formula; symmetry; case; method; result
Mn3AlC; No. 221; -; r²SCAN, from the optical spectrum; intraband plasma frequency 2.28 eV
Zn2BeO3; No. 36; -; DFT (r2SCAN); ε_elec from r2SCAN 3.71
perovskite barium stannate; -; -; r²SCAN, under hydrostatic pressure; bulk modulus from hydrostatic compression 159 GPa
ε-silver vanadium oxide; -; gap: HSE06, wavelength: 589, thickness: 500; r²SCAN+D4 with independent particles and HSE06's gap; "variation of the optical absorption onset with polarisation 0.38 eV; absorption coefficient at 589 nm 4.05 per μm; theoretical maximum solar cell efficiency for a film 500 nm thick 15.5 %; ion-clamped dielectric constant within the independent-particle approximation (IPA) 6.31"